DFT results

PbSc2ZrO6 in R32 by GGA-PBEsol → ΔHf -2.91 eV/atom
CSi5 in P3m1 by LDA (remark: doubtful: it includes the strain energy of another functional's geometry) → ΔHf 0.28 eV/atom